Formula & Space group & System & Functional & Remark & Surface energy σ [J/m2] \\
\hline
MgZrN2 & P3m1 & (10-13) surface & r2SCAN & may be polar & 1.78 \\
titanium copper oxide (Ti₃CuO) & Cmcm & (1 3 1) slab & r2SCAN & - & 2.08 \\